## La₃SbBiAs [C2/c, No. 15], external pressure of 1.5 GPa
PBEsol results
density of states N(E) averaged over approximately EF ± 0.4 eV: 0.224 states/eV per atom

## PdAgSn₄ intermetallic [P4/mmm, No. 123]
OFR2 results
density of states N(E) averaged over approximately EF ± 0.4 eV: 0.456 states/eV per atom

## Al₆N₄PAs [P3m1, No. 156], same cell size and shape as Ga₆N₄PAs
WC results
density of states N(E) averaged over approximately EF ± 0.4 eV: 0.101 states/eV per atom

## hafnium zirconium titanium nitride (Hf₂Zr₃TiN₆) [P6̄2m, No. 189]
TM results
density of states N(E) averaged over approximately EF ± 0.4 eV: 0.303 states/eV per atom